First-principles data

According to r2SCAN meta-GGA, Pb at the fcc Al Σ5 (210)[001] symmetric tilt GB (most favorable segregation site, 1 solute per 0.89 nm²) has a d_min(Pb-Al) at the Pb solute of 3.03 Å and a Voronoi volume of the Pb solute of 21.5 Å^3.